According to r2SCAN, MnFeGe2 (manganese iron germanide) (space group Cmmm, no. 65) (remark: doubtful: it includes the strain energy of another functional's geometry) has an energy per atom referenced to the P4/mmm-ordered phase with 67% unlike pairs of -1.837 meV/atom. According to r2SCAN, Sc2IrCo intermetallic (space group Fm-3m, no. 225) (remark: doubtful: it includes the strain energy of another functional's geometry) has an energy per atom referenced to the P4/mmm-ordered phase with 67% unlike pairs of -19.86 meV/atom. According to PET-OMat-S (machine-learned potential), Co2AlSn (space group Cmcm) has an energy per atom referenced to the P4/mmm-ordered phase with 67% unlike pairs of -17.17 meV/atom.